rhombohedral ScVN₂ (scandium vanadium nitride) (R-3m, No. 166) was studied in PET-MAD-S 1.6 (machine-learned potential), where its average volume per atom equals 9.7 Å³/atom.
beta-GaS (uniaxial [0001] strain of +2.25%, laterally clamped) was studied in r²SCAN+D3(BJ), where its mean nearest-neighbour distance equals 2.328 angstrom, its shortest Ga–X distance (X in the first shell) equals 2.328 angstrom and its maximum first-shell Ga–neighbour separation r_max equals 2.440 angstrom.
tetragonal Ta-Fe compound Ta₅Fe (P4/mmm, No. 123) ((100) biaxial strain, ε = +2.4%) was studied in HSE06 hybrid DFT, where its DOS within ~0.2 eV of E_F equals 0.779 states/eV per atom, its spin polarization near the Fermi level equals 9.73 %, its maximum local spin moment equals 2.712 Bohr magnetons, its energy difference ΔE with respect to the unstrained lattice equals 13.84 meV/atom and its mean in-plane stress (negative in compression) equals 4.209 GPa.
monoclinic ordered Hg₀.₂₅Zn₀.₇₅S (Cm, No. 8) was studied in rMS-RPBEl, where its average volume per atom equals 21.7 Å³/atom.
tetragonal ordered Sn₀.₃Si₀.₇ (I-4m2, No. 119) (uniaxial [110] strain of +3%, laterally clamped) was studied in DFT (PBEsol) (remark: doubtful: the average over energy may be far from the value at the Fermi level itself, and can even change the other way), where its DOS within ~0.2 eV of E_F equals 0.146 states/eV per atom.
Within PET-OMAD-S+D3(BJ) (machine-learned potential), AlN (Fm-3m) (-1.5% biaxial strain in the (111) plane, other dimensions held) is found to have an energy difference ΔE with respect to the unstrained lattice of 8.934 meV/atom and a mean in-plane stress (negative in compression) of -12.15 GPa.
Within DFT (PBEsol), Sc2Cu3Zn (P-3m1) is found to have an in-plane ρλ product of 10.99 10⁻¹⁶ Ω m², a (ρλ)_c of 8.061 10⁻¹⁶ Ω m², a Hill-averaged Poisson ratio of 0.383, a polycrystalline longitudinal elastic wave velocity v_l of 4.709 km/s, a v_t (polycrystal) of 2.050 km/s and a θ_D^el of 279.3 K.
orthorhombic Sc₂HfRu₃Si₃ (scandium hafnium ruthenium silicide) (Amm2, No. 38) was studied in r2SCAN meta-GGA, where its average volume per atom equals 15.4 Å³/atom.
Within LDA (VWN), HfPt2Cu (I4/mmm) is found to have a DOS within ~0.2 eV of E_F of 0.366 states/eV per atom and a mean Fermi velocity ⟨v_F⟩ of 5.797 10⁵ m/s.
tetragonal PbSe₂ (lead selenide) (I4/mcm, No. 140) (0.5 GPa) was studied in DFT (PBEsol), where its lowest zone-center optical phonon frequency (negative if imaginary) equals -48.29 cm⁻¹.
Within LMBJ, RbLuTe2 (R-3m) is found to have an effective mass of electrons of 0.53 m_e.
HfAg2 (P6/mmm) was studied in r²SCAN+SOC, where its E_f equals 0.03 eV/atom.
Within HISS+SOC, ZrZnBi (I4/mmm) is found to have a DOS within ~0.2 eV of E_F of 0.402 states/eV per atom.
monoclinic Na₂In₂S₃Te (C2, No. 5) was studied in SevenNet-0+D3(BJ) (machine-learned potential) (remark: doubtful: it relaxed to a cell whose proportions differ from the given one's by over 8%), where its lowest zone-center optical phonon frequency (negative if imaginary) equals 52.67 cm⁻¹.
triclinic YVS₄ (yttrium vanadium sulfide) (P-1, No. 2) (2 GPa) was studied in BEEF-vdW, where its calculated band gap equals 1.27 eV.
Within HSE06 hybrid DFT, tetragonal Hf-Cu-Zn compound Hf₄CuZn (P4/mmm, No. 123) is found to have a C33 of 163.8 GPa, a C44 of 98.50 GPa, a Hill-averaged Poisson ratio of 0.247, a polycrystalline longitudinal elastic wave velocity v_l of 4.178 km/s, a v_t (polycrystal) of 2.422 km/s and a θ_D^el of 297.4 K.
Within r2SCAN meta-GGA, cubic Fe-Co-Al compound FeCoAl₂ (Fm-3m, No. 225) (15 GPa) is found to have a C44 of 192.3 GPa, a Hill-averaged Poisson ratio of 0.233, a polycrystalline longitudinal elastic wave velocity v_l of 8.587 km/s, a v_t (polycrystal) of 5.068 km/s and a θ_D^el of 760.7 K.
NaOsF6 (R-3m) was studied in DFT-LDA, where its effective mass of electrons equals 3.59 m_e.
Within DFT (PBEsol), CaGeF6 (Fm-3m) (remark: doubtful: two programs disagree under PBEsol) is found to have a lowest zone-center optical phonon frequency (negative if imaginary) of -25.03 cm⁻¹.
orthorhombic SnHf₂SiO₈ (Cmmm, No. 65) was studied in DFT (PBEsol), where its E_f equals -2.80 eV/atom.
tetragonal SrFeCoSi₂ (strontium iron cobalt silicide) (I-4m2, No. 119) was studied in HSE06 hybrid DFT, where its average volume per atom equals 16.7 Å³/atom.
orthorhombic Be₂ZnSSe₂ (Cmc2₁, No. 36) was studied in PBE0, where its calculated band gap equals 4.86 eV.
Within PET-OMat-S (machine-learned potential), SrGaB2O6 (R-3) (-1% biaxial strain in the (0001) plane) (remark: without LO-TO splitting) is found to have a highest-frequency Γ mode without LO–TO splitting of 1187 cm⁻¹.
PbSn2ZnS4 (Cm) (+1.5% biaxial strain in the (100) plane) was studied in DFT (PBEsol) (remark: doubtful), where its ε(0) equals 34.0.